First-principles data

Formula	Space group	Method	Electron density of states mass [m_e]	Effective density of conduction states at 300 K [per cm³]	Distance to the next conduction band of its spin [eV]	Hole mass [m_e]	Hole density of states mass [m_e]	Effective density of valence states at 300 K [per cm³]
USc₂MnO₈	Cmmm, no. 65	r²SCAN+U	2.1	7.7e+19	0.12	2.5	2.5	9.9e+19